Calculated properties

r²SCAN ΔSCF on r²SCAN+rVV10 geometries predicts that a surface Ge atom (bonded to H, Si and Ge, and to In of the adsorbate; 0.2 Å above the adsorbate-free surface's top heavy atom; one of 2 alike) beside reacted InMe3 (split into CH3In (on Ge) and 2 × CH3 (on Si)) on H:Si0.5Ge0.5(100)-(2×1) with both atoms of every dimer singly H-terminated (adsorbed at a surface density of 0.82 × 10¹⁴ per cm²) (remark: its lab check passed, but had no case like this; one random arrangement of the alloy; a 3p hole stands in for the 3d one; other products may be lower) has a Ge 3d5/2 BE (vs. E_vac of the adsorbate-free surface, one-point calibration to experiment) of 33.63 eV, a Ge 3d5/2 BE shift from the substrate signal of 0.00 eV, an initial-state contribution to the Ge 3d5/2 core-level shift relative to the substrate peak of -0.10 eV and a final-state contribution to the Ge 3d5/2 core-level shift relative to the substrate peak of 0.10 eV. DFT-r2SCAN predicts that O vacancy close to the Si(001)/Al2O3 interface (within the amorphous Al2O3 layer, 4.3 Å from its boundary with the upper (001) face of Si (interface 1), bonded neighbors of the site: 3 Al) (remark: one site in one model; a metastable level in HSE06; includes a wider rearrangement of the stack; an unsure charge correction; the same calculation in HSE06 missed its lab check) has an ε(+1/0) − E_VBM, Si of 0.70 eV. HSE06 on r²SCAN geometries gives an O atom (bonded to 3 In and 1 Ga; 3.44 Å from the defect) at an O vacancy (charge 0; the missing O was bonded to 2 In and 2 Zn; nearest metals Zn at 1.6 Å, In at 1.9 Å, In at 2.2 Å, Zn at 2.4 Å and In at 3.5 Å) in amorphous indium gallium zinc oxide with an atomic ratio of In:Ga:Zn = 2:1:1 (remark: such values missed their lab check; a learned potential made the glass) a ¹⁷O C_Q of -3.64 MHz. HSE06 ΔSCF on r²SCAN geometries predicts that substitutional W in cubic diamond (C) (charge +2, atom: C with 4 C at 1.52 to 1.63 Å and 1 W at 2.18 Å, 2.2 Å from the defect) (remark: such values missed their lab check) has a C 1s XPS chemical shift relative to the defect-free host of 2.57 eV.